DFT results

Q: What does transition-state theory on r2SCAN+rVV10 (no better than guessing on published processes) give for the initial uptake of tricarbonyl(trimethylenemethane)ruthenium after the inhibitor (dimethylamino)trimethylsilane (100 Pa; a layer with a one-molecule gap in each cell wherever it stays) on bare Ru(0001) versus amorphous Si2N2O with 1.7 NH2, 3.4 OH and 3.4 NH per nm² (precursor at 10 Pa) (remark: this method missed its lab check on sticking probabilities; first steps on ideal surfaces, not a film's selectivity; one patch of a glass that a learned potential made; the slab has a lower form; this approach missed its lab check on selectivity; uptake on Ru(0001) may be too high; uptake on Si2N2O may be too low)?
A: The log10(R_Ru(0001)/R_Si2N2O) for uptake at 150 °C is 20.1, the log10(R_Ru(0001)/R_Si2N2O) for uptake at 250 °C is 17.0 and the log10(R_Ru(0001)/R_Si2N2O) for uptake at 350 °C is 14.9.